Simulation summary

the sublimation 1/2 Al2(C7H10NO)2(Me)4(s) → AlC9H16NO(g) (C7H10NO has SMILES [O-]N=C1CC2CCC1C2), molecular crystal, space group C2/c, 2 formula units per primitive cell by r²SCAN+rVV10//rev-vdW-DF2 (remark: the same calculation in rev-vdW-DF2 missed its lab check on differences between like compounds) => electronic sublimation energy (no vibrational corrections) 183.5 kJ mol⁻¹, molar enthalpy of sublimation at T = 298 K, taken as the electronic sublimation energy minus 2RT 178.6 kJ mol⁻¹
metal-insulator-metal stack (monoclinic HfO2(001), TaN(001) electrodes), mean line of the regular N atoms inside the electrode in a stack by LAK ΔSCF on r²SCAN geometries (remark: one small model of the interface; the stack has a lower, rebuilt form) => N 1s core-level binding energy referenced to EF and calibrated against one experimental peak 397.64 eV
gas-phase dissociation GeMe2(NH2)2⁺ → GeMe(NH2)2⁺ + CH3 by ωB97M-V//ωB97X-D3(BJ) (remark: not checked against measurements) => 0 K dissociation energy 0.95 eV
amorphous phase of In-Ga-Zn-O with 2:1:1 cation stoichiometry, In atom (bonded to 5 O; 3.95 Å from the defect) at interstitial H (charge -1; as H on metal; nearest metals Zn at 1.6 Å, In at 2.0 Å, In at 2.4 Å, Zn at 2.8 Å and Ga at 3.7 Å) by LAK on r²SCAN geometries (remark: such values missed their lab check, which had only other elements; a learned potential made the glass; usually not the lowest form at this charge; includes a lasting rearrangement of the glass; the sign means little, as η is near 1) => QCC C_Q for In-115 163 MHz
gas-phase ligand exchange between MoOCl4 and SiH3N(CH3)2 to form MoO(N(CH3)2)Cl3 and SiH3Cl by PBE0-D3(BJ)//ωB97X-D3(BJ) (remark: not checked against measurements) => activation enthalpy at 298 K relative to the separated reactants on the singlet surface 15.6 kJ mol⁻¹
amorphous Al2O3 with 7.2×10¹⁴ F atoms/cm², reaction AlI2* + F* + HI(g) → AlI3* + HF(g) at a top Al atom (originally bonded to 2 O and 2 F), 1.11 nm² surface cell by RPBE//r²SCAN+rVV10 (remark: not checked against measurements; a state may be metastable; one patch of a glass that a learned potential made; the surface is metastable, as it has a lower form) => reaction energy of the ligand's uptake 1.30 eV
AuAl (P21/m, #11), interstitial Au, β = 92° by r²SCAN + dilute-defect thermodynamics (remark: not checked against measurements) => E_f,eff (low T, stoichiometric composition) 1.89 eV
surface reaction Ru(cyclo[CH2CHCHCHCHCH])(ads) → Ru(ads) + cyclo[CH2CHCHCHCHCH](ads) on RuAl(100) (Al termination) by harmonic transition-state theory on RPBE//rev-vdW-DF2 (remark: DFT didn't follow the whole path) => 200 °C forward rate constant, log10(k/s⁻¹) -13.4, 300 °C forward rate constant, log10(k/s⁻¹) -9.1, 400 °C forward rate constant, log10(k/s⁻¹) -6.1, log₁₀(k_−1/s⁻¹), reverse step, per site with θ = 1 for each reacting adsorbate, T = 300 °C -1.6